DFT results

## Ti4C3 [C2/m]
r²SCAN results
ρλ product along the least favorable axis: 23.5 ×10⁻¹⁶ Ω m²

## RuV3Nb2 [R-3m]
r²SCAN results
ε_2 at 3 eV excluding the intraband (Drude) term: 22
ε_2 at 5 eV excluding the intraband (Drude) term: 13